{"formula": "CCCH(O)O* dissociation into HCOO* and C2* on Mo(321)", "xc": "RPBE//rev-vdW-DF2", "remark": "not checked against measurements", "reaction energy with each species adsorbed separately [eV]": -0.97}